Task: estimate the r2SCAN+rVV10 result for a surface Ru atom (bonded to O and 9 Ru, and to 2 C of the adsorbate; 0.9 Å below the adsorbate-free surface's top heavy atom) beside the adsorbed product of the step Ru(dmbd)(CO)3 → Ru(dmbd)(CO)2* + CO* (dmbd = 2,3-dimethylbutadiene) on Ru(0001), with a quarter layer of O in hcp hollows (2×2) (coverage 0.99 per nm²) (remark: the product may have lower forms).
Answer: bond length Ru-O 2.03 Å, shortest bond length Ru-Ru 2.63 Å, longest bond length Ru-Ru 2.85 Å, shortest bond length Ru-C (to the adsorbate) 2.18 Å and longest bond length Ru-C (to the adsorbate) 2.20 Å